Calculated properties

Within RPBE//rev-vdW-DF2, Co(CO)(NO) adsorbed on the Co/Si termination of CoSi(100) (remark: the same calculation in rev-vdW-DF2 missed its lab check) is found to have a formation energy relative to Co(s), CH4(g), H2O(g), NH3(g) and H2(g) of 3.50 eV.
Within r²SCAN+rVV10, wz-Al0.67Sc0.33N:Mg,Ti with 4.17% Mg and 4.17% Ti as percentages of all cation sites (σ = 0, single SQS configuration, Al28Sc16Ti2Mg2N48) is found to have a CN_eff(Mg) of 4.0, a d_mean(Mg), bond length of 2.059 angstrom, a CN_eff(N) of 3.8 and a d_mean(N), bond length of 1.954 angstrom.
Within PBEsol + transition-state theory with r²SCAN vibrations, Re2Al (I4/mmm) (0.2 at% Re above stoichiometry) (remark: the same calculation in r2SCAN missed its lab check on diffusion in compounds; a lower path may exist) is found to have an activation energy for net-transport (non-tracer) diffusion of whole formula units in the basal plane at 300 °C of 5.17 eV, a log10 of the mass-transport (not tracer) diffusion coefficient of whole formula units in cm²/s at 100 °C in the basal plane of -72.1, a log10 of the mass-transport (not tracer) diffusion coefficient of whole formula units in cm²/s at 300 °C in the basal plane of -47.7 and a log10 of the mass-transport (not tracer) diffusion coefficient of whole formula units in cm²/s at 400 °C in the basal plane of -40.9.
Within r2SCAN, a Zn atom (bonded to 4 O; 3.38 Å from the defect) at an O vacancy holding one H (charge -1; as H on metal; the missing O was bonded to 1 In and 2 Ga; nearest metals Ga at 1.6 Å, In at 2.3 Å, Ga at 2.6 Å, Zn at 3.5 Å and Ga at 3.5 Å) in amorphous InGaZnO4 with a low mass density of 5.53 g cm⁻³ (remark: such values missed their lab check; a learned potential made the glass; metals trap two of the electrons, and in HSE06 such forms are almost never as stable as charge +1; includes a lasting rearrangement of the glass) is found to have a ⁶⁷Zn quadrupolar coupling constant C_Q of -15.9 MHz and an EFG asymmetry parameter η of 0.50.
hydrogen interstitial defect in amorphous In-Ga-Zn oxide of metal composition In:Ga:Zn = 1:2:1 (structure 3, 171 atoms per cell) was studied in HSE06 + transition-state theory with r²SCAN prefactors (remark: a learned potential made the glass; the activation energy is too high, to judge by measurements), where its log10 of the defect diffusivity in cm²/s, charge +1, 100 °C equals -18.2, its log10 of the defect diffusivity in cm²/s, charge +1, 200 °C equals -14.6, its log10 of the defect diffusivity in cm²/s, charge +1, 300 °C equals -12.2 and its log10 of the defect diffusivity in cm²/s, charge +1, 400 °C equals -10.6.
the Ni-doped (10-11)[1-210] symmetric tilt GB in hcp Ru (one impurity atom per 0.66 nm²) was studied in RPBE (remark: the same calculation in r2SCAN missed its lab check), where its minimum segregation energy over all sites, relative to a substitutional site in bulk Ru (negative if bound) equals -0.42 eV.
the reaction cyclo[CH(SiI2)CHCHCHCH]* → cyclo[CH(SiI)CHCHCHCH]* + I* on Si-terminated hexagonal MoSi2(10-11) was studied in r²SCAN+rVV10//rev-vdW-DF2 (remark: the same calculation in rev-vdW-DF2 missed its lab check; the surface itself rearranges; no saddle, as the path falls straight to the products), where its peak energy of the proposed reaction pathway with respect to the adsorbed reactant equals 0.46 eV.
Within B2GP-PLYP-D3(BJ)//ωB97X-D3(BJ), electron-impact ion-pair formation from gas-phase GaCl(OH) yielding GaCl⁺ and OH⁻ (remark: not checked against measurements) is found to have a 0 K thermochemical threshold energy of 10.18 eV.
Within HSE06 (relaxed in HSE06), substitutional F at the O site in a-InGaZnO with In:Ga:Zn = 1:3:2 (on O site, pre-defect bond distances 1.82 Å to Ga and 1.99/2.00/2.02 Å to Zn) (remark: a learned potential made the glass; not checked against measurements; one site in one model) is found to have a reaction energy for filling the oxygen vacancy with ½F2 (charge state 0 → +1, Fermi level at the CBM, negative if favorable) of -4.20 eV and a reaction energy for filling the oxygen vacancy with ½F2 (charge state +2 → +1, Fermi level at the CBM, negative if favorable) of -4.64 eV.
Within HSE06 (partly with r²SCAN force constants) + T-matrix and Boltzmann transport, interstitial P in cubic BAs (F-43m) (charge -1, no free-carrier scattering, 1e20 defects/cm³) (remark: the same calculation in r2SCAN missed its lab check on dopants that give free carriers; from a small supercell, whose images affect the defect strongly) is found to have an average inverse relaxation time for phonon-defect scattering at 1.5 THz of 0.36 ns⁻¹, an average inverse relaxation time for phonon-defect scattering at 2 THz of 1.4 ns⁻¹, an average inverse relaxation time for phonon-defect scattering at 3 THz of 15 ns⁻¹, an average inverse relaxation time for phonon-defect scattering at 4 THz of 110 ns⁻¹, an average inverse relaxation time for phonon-defect scattering at 6 THz of 80 ns⁻¹ and an average inverse relaxation time for phonon-defect scattering at 8 THz of 78 ns⁻¹.
Within optB88-vdW//r²SCAN+rVV10, the reaction [C5H7O2]* + MoCl5 → Cl* + [C5H7O2]MoCl4* at a full inhibitor layer of acetylacetone (enol) (bound by Hacac + OH* → C5H7O2* + H2O; 3.6 per nm²), less one molecule per cell, on amorphous Al2O3 with 7.2 OH per nm² (1.11 nm² cell) (remark: not checked against measurements; an unconfirmed saddle; one patch of a glass that a learned potential made; the slab has a lower form) is found to have a ΔE‡ relative to the separated reactants of 0.68 eV and an activation barrier relative to the adsorbed state of 1.60 eV.
Within r2SCAN, Co-doped, O-deficient tetragonal ZrO2 (P42/nmc) with Co on 9.38% of cation sites and compensating vacancies on 4.69% of O sites (σ = 0, single SQS configuration, Zr29Co3O61) (remark: the same calculation in r2SCAN+rVV10 missed its lab check) is found to have an energy above the polar orthorhombic phase (Pca2_1) of -31.9 meV per formula unit.
Within transition-state theory on PBE0-D3(BJ), the gas-phase reaction Rh(allyl)3 + NH3 → Rh(allyl)2(NH2) + propene (remark: not checked against measurements; the barrier from the reactants' complex may be much higher) is found to have a log10(k_obs/s⁻¹) under pseudo-first-order conditions, 100 Pa co-reactant, 200 °C of -12.3, a log10(k_obs/s⁻¹) under pseudo-first-order conditions, 100 Pa co-reactant, 300 °C of -9.7 and a log10(k_obs/s⁻¹) under pseudo-first-order conditions, 100 Pa co-reactant, 400 °C of -7.8.
Within detailed balance with unit sticking on optB88-vdW//rev-vdW-DF2, cyclo-CH(CH2CH3)CH2CH2CH2CH2CH2_ads at the Mo(111) surface (remark: the same calculation in rev-vdW-DF2 missed its lab check on binding energies) is found to have a desorption rate constant at 200 °C, log10(k/s⁻¹) of 7.5, a desorption rate constant at 300 °C, log10(k/s⁻¹) of 9.1 and a desorption rate constant at 400 °C, log10(k/s⁻¹) of 10.1.
β-Ga2O3:B (C2/m) with [B] = 3.2×10²¹ cm⁻³ (8.33% of the Ga sites) (periodically repeated neutral dopants, site with 4 O neighbors, r2SCAN lattice constants of the pristine host, no SOC) was studied in r2SCAN (remark: not checked against measurements), where its ratio of free-carrier concentration in the host bands to dopant concentration equals 0.00.
Within rev-vdW-DF2, Sc(cyclo[CCHCHCHCH])Cp2 adsorbed on Sc/Si-terminated ScSi(010) (axes c < a < b) is found to have a Bader charge on the adsorbate (net) of -1.34 e, a work function shift on adsorption at 1 adsorbate per 1.6 nm² of 0.08 eV and a highest unscaled harmonic adsorbate frequency ω_max of 3172 1/cm.
Tris(dimethylamino)silane adsorbed on clean W(110) surface (cell footprint 1.13 nm², gas pressure set to 10 Pa) was studied in transition-state theory on optB88-vdW//r²SCAN+rVV10 (remark: not checked against measurements), where its log10 θ_mol,eq (fractional, non-reactive) at 250 °C equals -0.6.
pseudomorphic Os on Zn(0001) was studied in r²SCAN+rVV10 (remark: this method missed its lab check on wetting), where its differential formation energy per atom of monolayer 1, unstrained bulk metal reference (wetting if negative) equals 1.45 eV, its layer 2 addition energy per atom, relative to the equilibrium bulk metal equals 0.28 eV, its layer 3 addition energy per atom, relative to the equilibrium bulk metal equals 0.13 eV, its surface energy change Δγ at 1 ML, with the film metal referenced to its bulk equals 3.99 J/m^2, its energy released per atom on forming the first monolayer from free gas-phase atoms (positive if exothermic) equals 7.11 eV and its energy per film atom to move the first monolayer from on top of the substrate to just below its top layer equals -0.65 eV.
polar o-phase HfO2 with Zr replacing 50% of the cations plane by plane, in adjacent cation planes normal to its a axis (supercell of Hf16Zr16O64, σij = 0 for all components) was studied in r²SCAN+rVV10, where its calculated density equals 8.273 g/cm^3 and its effective frequency of the polar phonons equals 310 1/cm.
Within CCSD(T)//ωB97X-D3(BJ), the gas-phase dissociative ionization e⁻ + SeH(NEtMe) → SeH⁺ + NEtMe + 2 e⁻ (remark: not checked against measurements) is found to have a 0 K thermochemical threshold energy of 11.79 eV.
Within HSE06 on r²SCAN geometries, an In atom (bonded to 5 O; 3.92 Å from the defect) at an O vacancy (charge 0; the missing O was bonded to 2 In and 2 Zn; nearest metals In at 2.1 Å, Zn at 2.1 Å, Zn at 2.6 Å, In at 3.2 Å and In at 3.5 Å) in a-InGaZnO (In:Ga:Zn = 4:2:3) (remark: such values missed their lab check, which had only other elements; a learned potential made the glass; it may ionize in a larger cell; includes a lasting rearrangement of the glass) is found to have a ¹¹⁵In C_Q of 202 MHz.
the gas-phase reaction GaMe2(NiPr2) → GaHMe2 + iPrN=CMe2 was studied in transition-state theory on ωB97M-V//PBE0-D3(BJ) (remark: not checked against measurements), where its decadic logarithm of k∞ in s⁻¹ at a temperature of 200 °C equals -2.5, its decadic logarithm of k∞ in s⁻¹ at a temperature of 300 °C equals 0.2 and its decadic logarithm of k∞ in s⁻¹ at a temperature of 400 °C equals 2.2.
Within optB88-vdW//rev-vdW-DF2, cyclo-C(CHCH2)CHCHCHCH_ads at the Co(0001) surface (remark: the same calculation in rev-vdW-DF2 missed its lab check) is found to have an E_form using CH4 gas and H2 gas as references of 6.03 eV.
Within HSE06, monoclinic (P21/c) ZrO2 with Sr on 6.25% of the cation sites and compensating vacancies on 3.12% of the O sites, with the dopants filling adjacent cation planes in turn, normal to the polar phase's c axis (stress-free, Zr30Sr2O62 cell) is found to have an average clamped static dielectric constant of 19.2, a minimum principal static dielectric constant (clamped, constant strain) of 16.9, a middle eigenvalue of the static dielectric tensor at fixed strain of 19.6 and a maximum principal static dielectric constant, strain-clamped of 21.0.
Pd on C's site in 4H-SiC (P63mc) (on the 2b site with 4 Si neighbours at a mean 1.88 Å, in the growth that favours it most, with chemical potentials relative to the elements of -1.02 eV for Pd and -0.59 eV for C) was studied in r²SCAN with HSE06 band edges (remark: not converged with the cell's size; not checked against measurements), where its formation energy in the +2 charge state with the Fermi level at the valence band maximum equals 2.03 eV, its formation energy in the +1 charge state with the Fermi level at the valence band maximum equals 3.78 eV, its formation energy in the 0 charge state with the Fermi level at the valence band maximum equals 6.02 eV, its formation energy in the -1 charge state with the Fermi level at the valence band maximum equals 9.16 eV, its formation energy in the -2 charge state with the Fermi level at the valence band maximum equals 12.68 eV and its defect formation energy at mid-gap equals 5.17 eV.
Within r²SCAN+rVV10, one Ti atom on free-standing pristine monolayer 1T-PtS2 (remark: this method missed its lab check; may not be converged) is found to have an ETS (through-sheet penetration, free atom = 0) of -3.71 eV and an energy at the through-sheet saddle point with respect to bulk titanium of 1.16 eV.
the aqueous cleavage of the Si-O bond of Si(OPO(OH)2)(OSiH3)2-OSiH3 (a cluster model of SiO2) by F⁻ (3 additional explicit water molecules, 1 M etchant, associative mechanism) was studied in r²SCAN-D4/SMD//B3LYP-D4 (remark: this method missed its lab check), where its ΔG of the reactant complex vs. separated reactants (25 °C) equals -28.4 kJ mol⁻¹, its Gibbs energy of activation for TS1 measured from the separated reactants (Si-F formation and H transfer, 25 °C) equals -9.1 kJ mol⁻¹, its Gibbs energy of the addition intermediate at 25 °C measured from the isolated reactants equals -32.5 kJ mol⁻¹, its free energy of the second transition state (Si–O bond breaking and hydrogen transfer) with respect to the isolated reactants at 25 °C equals -14.5 kJ mol⁻¹ and its Gibbs free energy of the product complex relative to the separated reactants at 25 °C equals -26.1 kJ mol⁻¹.
Within B2GP-PLYP-D3(BJ)//ωB97X-D3(BJ), gaseous MeC≡CMe (name: 2-butyne) is found to have a vertical IP of 9.67 eV and an adiabatic ionization energy (AIE) of 9.36 eV.
Ni3Sb (Pmmn) ((111) top surface, current in that plane and perpendicular to [10-1], single crystal with fully diffuse surfaces, with the a axis shorter than b) was studied in r²SCAN + a Boltzmann size-effect model (remark: not checked against measurements; its bulk resistivity comes from a calculation that missed its lab check), where its resistivity of a 5 nm wide square wire at 295 K equals 37.6 μΩ-cm, its resistivity of a 10 nm wide square wire at 295 K equals 25.4 μΩ-cm and its resistivity of a 20 nm wide square wire at 295 K equals 19.3 μΩ-cm.
tantalum tetraiodide (TaI4) (P-1) was studied in rev-vdW-DF2 (remark: on a k-mesh that can miss the band edges), where its calculated bandgap equals 0.44 eV.
Within LC-ωPBE-D3(BJ)/SMD//B3LYP-D4, the reaction of the OH⁻ anion with YCl2(H2O)–OY(OH)2(H2O) (model compound for Y2O3) that cleaves the Y–O linkage in water (1 M etchant, +3 explicit H2O, hydrolytic cleavage) (remark: this method missed its lab check; includes the metal's uptake of water; the metal may hold too few waters; forms with a further bridge, which can be much lower, were left out) is found to have a ΔG of the reactant complex vs. separated reactants (25 °C) of -81.3 kJ mol⁻¹ and a Gibbs free energy of the product complex relative to the separated reactants at 25 °C of -30.8 kJ mol⁻¹.
A nickel self-interstitial in Ni2Al3 (P-3m1) (in an interstitial hole (non-split), lowest formation energy among the sites found) was studied in PBEsol + dilute-defect thermodynamics (remark: not checked against measurements), where its apparent activation energy of defect formation at 300 °C in the perfectly stoichiometric compound equals 0.53 eV, its E_f^eff (300 °C, 0.2 at.% excess Al) equals 0.84 eV and its E_f^eff (300 °C, 0.2 at.% excess Ni) equals 0.00 eV.